Q: What does r2SCAN meta-GGA give for monoclinic Rb2Li2HfTe4 (C2/m)?
A: The D_calc is 5.093 g/cm³, the mean nearest-neighbor separation is 2.943 Å, the unit-cell edge length a is 16.29 Å, the b-axis lattice constant is 4.374 Å, the lattice parameter c is 8.493 Å and the interaxial angle β in the conventional cell is 109.7 deg.

Q: What does HSE06 hybrid DFT give for monoclinic Ba3V2O8 (C2/m)?
A: The D_calc is 5.151 g/cm³, the mean nearest-neighbor separation is 1.920 Å, the unit-cell edge length a is 10.06 Å, the b-axis lattice constant is 5.808 Å, the lattice parameter c is 7.836 Å and the interaxial angle β in the conventional cell is 115.4 deg.
In experiments on Ba3V2O8 (R-3m), the density is 5.14 g/cm³.

Task: estimate the DFT (PBEsol) result for tetragonal BiSbTe (P4/nmm).
Answer: D_calc 8.549 g/cm³, mean nearest-neighbor separation 3.159 Å, unit-cell edge length a 4.348 Å, lattice parameter c 9.420 Å and mean Bi-site bond distance (CN = 9) 3.305 Å

Task: estimate the DFT (PBEsol) result for orthorhombic U2CoPtGe (Pmc21).
Answer: D_calc 15.25 g/cm³, mean nearest-neighbor separation 2.494 Å, unit-cell edge length a 3.341 Å, b-axis lattice constant 6.914 Å, lattice parameter c 7.569 Å and mean Ge-site bond distance (CN = 14) 3.118 Å

Task: estimate the r2SCAN meta-GGA result for tetragonal BaLaC (P4/nmm).
Answer: D_calc 5.045 g/cm³, mean nearest-neighbor separation 2.803 Å, unit-cell edge length a 4.785 Å, lattice parameter c 8.289 Å and mean C-site bond distance (CN = 4) 2.558 Å

Task: estimate the r2SCAN meta-GGA result for BaAu2Ge (P63/mmc).
Answer: D_calc 9.665 g/cm³, mean nearest-neighbor separation 2.911 Å, unit-cell edge length a 4.604 Å, lattice parameter c 11.30 Å and mean Au-site bond distance (CN = 6) 2.848 Å

Task: estimate the r2SCAN+D3(BJ) result for orthorhombic Al2In4N3As3 (Amm2).
Answer: D_calc 5.561 g/cm³, mean nearest-neighbor separation 2.212 Å, unit-cell edge length a 5.293 Å, b-axis lattice constant 3.720 Å and lattice parameter c 23.66 Å

Q: What does r2SCAN meta-GGA give for tetragonal SrNiRuSn2 (P4/nmm)?
A: The D_calc is 7.418 g/cm³, the mean nearest-neighbor separation is 2.764 Å, the unit-cell edge length a is 4.569 Å, the lattice parameter c is 10.40 Å and the mean Ru-site bond distance (CN = 5) is 2.679 Å.

Q: What does r2SCAN+D3(BJ) give for rhombohedral ordered Ta0.5Nb0.5Te2 (R3m)?
A: The D_calc is 8.107 g/cm³, the mean nearest-neighbor separation is 2.791 Å, the unit-cell edge length a is 3.685 Å, the lattice parameter c is 40.98 Å and the mean Te-site bond distance (CN = 3) is 2.792 Å.

Task: estimate the DFT (PBEsol) result for Mg2ScPt9 (R-3m).
Answer: D_calc 15.01 g/cm³, mean nearest-neighbor separation 2.702 Å, unit-cell edge length a 5.208 Å, lattice parameter c 26.13 Å and d_avg (Pt site to first-shell neighbours) 2.643 Å

Q: What does DFT (PBEsol) give for cubic Y3FeIn (Pm-3m)?
A: The D_calc is 5.612 g/cm³, the mean nearest-neighbor separation is 2.739 Å, the unit-cell edge length a is 5.058 Å and the mean Y-site bond distance (CN = 2) is 2.529 Å.

Q: What does DFT (PBEsol) give for rhombohedral Mn2Fe3Ni3 (R-3m) (remark: doubtful)?
A: The D_calc is 9.100 g/cm³, the mean nearest-neighbor separation is 2.398 Å, the unit-cell edge length a is 2.438 Å, the lattice parameter c is 48.23 Å and the mean Ni-site bond distance (CN = 12) is 2.462 Å.

Task: estimate the r2SCAN meta-GGA result for fcc Ga.
Answer: D_calc 6.531 g/cm³, mean nearest-neighbor separation 2.927 Å, unit-cell edge length a 4.139 Å and closest interatomic contact involving gallium 2.927 Å
In experiments on Ga (Cmce), the density is 5.9 g/cm³ (298 K, rounded value).

Task: estimate the DFT (PBEsol) result for tetragonal ordered CsBaP0.5As0.5 (P4mm).
Answer: D_calc 4.260 g/cm³, mean nearest-neighbor separation 3.275 Å, unit-cell edge length a 5.553 Å, lattice parameter c 8.171 Å and mean Ba-site bond distance (CN = 4) 3.208 Å

Task: estimate the HSE06+D3 result for rhombohedral Sc2Te2S (R-3m).
Answer: D_calc 4.789 g/cm³, mean nearest-neighbor separation 2.781 Å, unit-cell edge length a 3.917 Å, lattice parameter c 29.54 Å and mean Sc-site bond distance (CN = 6) 2.785 Å

Q: What does r2SCAN meta-GGA give for rhombohedral Mg3Zn4STe6 (R3m)?
A: The D_calc is 4.608 g/cm³, the mean nearest-neighbor separation is 2.613 Å, the unit-cell edge length a is 4.344 Å, the lattice parameter c is 74.87 Å and the mean Zn-site bond distance (CN = 4) is 2.638 Å.